Calculated properties

[r2SCAN+rVV10] bare Rh(111), surface Rh atom (bonded to 9 Rh, and to Cl of the adsorbate; level with the adsorbate-free surface's top heavy atom; one of 8 alike) beside reacted PCl3 (split into P (on Rh) and 3 × Cl (on Rh)), coverage 1.01 per nm² (remark: other products may be lower): smallest bond length d(Rh–Rh) = 2.61 angstrom, largest bond length d(Rh–Rh) = 2.76 angstrom, length of the Rh-Cl bond to the adsorbed species = 2.40 angstrom